DFT (PBEsol) gives cadmium on the silver site (site 2 of 4) in silver aluminum telluride (space group Pm) (1-in-8 replacement) a substitution energy of -0.39 eV.
DFT (PBEsol) gives AlIn3N4 (space group Pm-3m) a calculated band gap of 0.59 eV.
DFT (PBEsol) gives the (11-20) Zn2SSe surface (space group R3m) (film thickness 5.8 Å) a surface energy of 0.49 J/m².
r2SCAN meta-GGA gives Li15Si4 (space group I-43d) (remark: doubtful) a density of states within about 0.4 eV of the Fermi level of 0.224 states/eV per atom.